Calculated properties

Calculations on the (110) face of Ta5Ru intermetallic (C2/m, monoclinic) (9.2 Å film) with PBEsol yield a surface energy σ of 3.14 J m-2.
Calculations on an Au dopant on a Mo site (Au_Mo) in MAX-phase Mo2GaC (1 in 16) with r2SCAN+SOC yield an electronic DOS in a window of about ±0.4 eV centered on the Fermi energy of 0.516 states/eV per atom.